DFT results

We ran AM05 on Rh_{In} in Ti₂InN MAX phase (1/8 substitution) and found that its average DOS within approximately ±0.4 eV of the Fermi level is 0.523 states/eV per atom.
We ran r2SCAN+rVV10 on Ag1 Pt1 Rh1 (space group P4/nmm) and found that its average DOS within approximately ±0.4 eV of the Fermi level is 0.899 states/eV per atom.